Cs$_3$VBr$_6$ [R$\bar{3}$c, No. 167]
functional: r2SCAN+U+rVV10
site moments (V): 1.86 μB

Ba$_2$PuNbO$_6$ [C2/m, No. 12]
functional: DFT (r2SCAN)
site moments (Pu): 4.25 μB
site moments (Nb): 0.07 μB

MnFe$_2$CoP$_2$ [Pmc2$_1$, No. 26]
functional: DFT (r2SCAN)
site moments (Mn): 3.18 μB
site moments (Co): 0.16 μB

Mn$_2$Co$_2$IrPtAl$_2$ [P$\bar{4}$m2, No. 115]
functional: DFT (r2SCAN)
site moments (Mn): 3.41 μB
site moments (Ir): 0.13 μB
site moments (Pt): 0.21 μB
site moments (Al): -0.08 μB

Y$_6$CoNi [Pmc2$_1$, No. 26]
functional: DFT (r2SCAN)
site moments (Co): 0.43 μB
site moments (Ni): 0.09 μB

Sc$_5$Co$_4$Sn [P4/mmm, No. 123]
functional: DFT (r2SCAN)
site moments (Sn): 0.05 μB

Y4AuC2Bi [P-6m2]
functional: DFT (r2SCAN)
site moments (Au): 0.05 μB

SrCuRuO$_6$ [C2, No. 5]
functional: r2SCAN+U
site moments (Ru): 0.40 μB

MnPt$_8$ [I4/mmm, No. 139]
functional: DFT (r2SCAN)
site moments (Mn): 4.06 μB

Rb2UIBr5 [Cm]
functional: r2SCAN+U
site moments (U): 1.97 μB

Ba$_3$CaCuSi$_6$O$_{17}$ [Ama2, No. 40]
functional: r2SCAN+U
site moments (Cu): 0.72 μB

TlCeCu$_2$F$_8$ [I422, No. 97]
functional: r2SCAN+U
site moments (Ce): -0.80 μB
site moments (Cu): 0.71 μB
site moments (F): 0.05 μB

CsTlCuCl$_6$ [C2, No. 5]
functional: r2SCAN+U+rVV10
site moments (Cu): 0.60 μB

Li$_3$Pu$_2$Cl$_8$ [P$\bar{1}$, No. 2]
functional: DFT (r2SCAN)
site moments (Pu): 5.08 μB

Co$_4$Ni$_7$Ir [P$\bar{1}$, No. 2]
functional: DFT (r2SCAN)
site moments (Ir): 0.69 μB

ScNi2Ir [P4/mmm]
functional: DFT (r2SCAN)
site moments (Sc): -0.08 μB
site moments (Ni): 0.50 μB
site moments (Ir): 0.20 μB